Simulation summary

F2 O1 Si1 [P212121]
functional: r2SCAN+rVV10
mass density: 2.71 g/cm^3
cohesive energy: 5.65 eV per atom

Cu4Te4I [Immm]
functional: r2SCAN+rVV10
calculated bandgap energy: 0.00 eV

Th1 Y3 Zn4 [Im-3m]
functional: r²SCAN
cell volume per atom: 23.1 Å³/atom

Na2 P2 Si1 [Ibam]
functional: r2SCAN+rVV10
magnetic moment per atom: 0.00 Bohr magnetons per atom